- ZrGa2 on c-BN(001): r²SCAN with HSE06 band edges (remark: this method failed its lab check) electron barrier 3.13 eV, hole barrier 2.65 eV
- YSi on AlGaN2(10-10): r²SCAN with HSE06 band edges (remark: this method failed its lab check) electron barrier 1.62 eV, hole barrier 2.57 eV